* SrPdPtP (Imm2): DFT-r2SCAN Drude plasma energy ħΩ_p 4.36 eV, root-mean-square Fermi velocity 6.88 ×10⁵ m/s, bulk resistivity × electron mean free path 18.5 ×10⁻¹⁶ Ω m², lowest plasma frequency ωp 2.40 eV, maximum plasma frequency 5.64 eV, ρλ product along the best axis 12.4 ×10⁻¹⁶ Ω m²